a single Co adatom on Ru(0001) with Pb in a quarter of its top layer / transition-state theory on RPBE with PBEsol's prefactor (remark: not checked against measurements; the adatom is metastable, as it's lower once it enters or rearranges the surface; the added element's arrangement is assumed) / jump rate per path along the easiest diffusion direction at 25 °C 0.0041 s⁻¹ / jump rate per path along the easiest diffusion direction at 100 °C 4.8 s⁻¹ / jump rate per path along the easiest diffusion direction at 250 °C 15000 s⁻¹ / jump rate per path along the easiest diffusion direction at 400 °C 1.3e+06 s⁻¹